Calculated properties

PET-OMat-S (machine-learned potential) run on RuPSe [P21/c], +2.25% biaxial strain in the (001) plane finished: elastic strain energy = 19.02 meV atom⁻¹, average in-plane stress (tensile positive) = 7.693 GPa